Compound & Functional & Remark & Reaction enthalpy at 298 K [kJ/mol] \\
\hline
the gas-phase insertion TaCl5 + SiHCl → Ta(SiHCl2)Cl4 & PBE0-D3(BJ)//ωB97X-D3(BJ) & the same calculation in ωB97M-V missed its lab check on transition metals' reaction enthalpies; an atom bridges the metal and another atom in the product & -180.5 \\
ligand redistribution BBr2CH2CH3(g) + Zn(C2H5)2(g) → BBr(CH2CH3)2(g) + Zn(C2H5)Br(g) & CCSD(T)//ωB97X-D3(BJ) & not checked against measurements & -114.0 \\